First-principles data

Formula  Symmetry  System  Method  Result
VPd  No. 51  -  HSE12  average DOS within approximately ±0.2 eV of the Fermi level 0.854 states/eV per atom; mean magnitude of the group velocity on the Fermi surface 4.107 10⁵ m/s
BaFeO3  Pm-3m  -2.25% biaxial strain in the (001) plane  r2SCAN  average DOS within approximately ±0.2 eV of the Fermi level 0.144 states/eV per atom; spin polarisation near the Fermi level 48.64 %; largest on-site spin moment 3.409 μ_B; total energy per atom referenced to zero strain 10.61 meV atom⁻¹; average in-plane stress (σxx + σyy)/2 (tensile > 0) -6.453 GPa